Simulation summary

Formula  Space group  Case  Functional  Mean density of states in a window of roughly ±0.2 eV centred on EF [states/eV per atom]
(100)-oriented Zr₂AuGe₂ surface  #127  10.2 Å film  MS1  0.637